Q: What does DFT (PBE) give for Ba$_{2}$ZrPbO$_{6}$ (Fm$\bar{3}$m) (biaxially strained by +1.5% in the (111) plane)?
A: The directional harmonic mean hole mass ⟨1/m$_{h}$*⟩⁻¹ is 1.273 m0.

Q: What does PBE+D3(BJ) give for Mo$_{2}$Se$_{3}$Te (P3m1) (+1% equibiaxial strain in (0001), other strain components zero)?
A: The directional harmonic mean hole mass ⟨1/m$_{h}$*⟩⁻¹ is 1.061 m0, the ΔE vs. the undeformed cell is 2.488 meV per atom and the average in-plane normal stress (+ tensile, − compressive) is 2.023 GPa.